Simulation summary

| Compound | Space group | System | Theory | Remark | Result |
|---|---|---|---|---|---|
| SnInAuZr | #47 | - | PBEsol | without LO-TO splitting | ω_max(Γ) 201 cm⁻¹ |
| In2ScYN4 | #12 | -2.4% biaxial strain in the (001) plane | MACE-MPA-0 (machine-learned potential) | - | volume 12.8 Å3/atom |
| Mo5Ti2Nb | #139 | on the lattice of NbW2Mo5 | WC | - | calculated bandgap 0.00 eV |
| PbBaC4N4S4 | #5 | - | BEEF-vdW | - | calculated min. direct gap 2.948 eV |
| NbTa2Ge6 | #21 | - | HISS | - | calculated bandgap 0.00 eV |
| Ni6Y2B | #225 | - | SevenNet-l3i5 (machine-learned potential) | doubtful: the cell is unstable against strain in DFT | G_Hill 29.80 GPa; Young's modulus E in the Hill approximation 83.45 GPa; single-crystal elastic constant C11 189.6 GPa; single-crystal elastic constant C12 114.0 GPa; single-crystal elastic constant C44 25.40 GPa; Poisson's ratio (Voigt–Reuss–Hill average) 0.400 |
| TiNbAlC | P-3m1 | - | r2SCAN | - | formation enthalpy -0.73 eV/atom |
| AuBa2 | #166 | on the lattice of Ba2Pt | PBEsol | - | resistivity–mean free path product in the basal plane 23.11 10⁻¹⁶ Ω m²; ρλ along the c-axis 17.99 10⁻¹⁶ Ω m² |
| strontium hexafluorotitanate | #166 | - | PET-MAD-S 1.6+D3(BJ) (machine-learned potential) | - | formation enthalpy -3.97 eV/atom |
| ScMgNO | #123 | at 10 GPa | PET-OMAD-S (machine-learned potential) | - | volume 10.0 Å3/atom |
| SnSSe | #9 | - | PET-MAD-S 1.6 (machine-learned potential) | - | average κL at 300 K 2.487 W m⁻¹ K⁻¹; average κL at 300 K (isotopically pure) 2.537 W m⁻¹ K⁻¹ |
| cesium hexafluorobromate | #166 | - | revTPSS | - | formation enthalpy -1.48 eV/atom |
| Ag2Zn3Sr | #191 | on the lattice of SrAu3Ag2 | PBEsol | - | resistivity ρ at 300 K 16.6 μΩ·cm |
| ZnTi5 | #123 | - | LDA | doubtful: it includes the strain energy of another functional's geometry | formation enthalpy -0.03 eV/atom |
| Ga7P3As4 | #160 | - | HSE06 | - | effective mass of electrons 0.18 m₀ |
| PdBaSb | #187 | on the lattice of BaPdAs | r2SCAN-L | - | electronic density of states near the Fermi level (within about 0.2 eV) 0.594 states/eV per atom; avg. Fermi velocity vF 4.761 10⁵ m/s |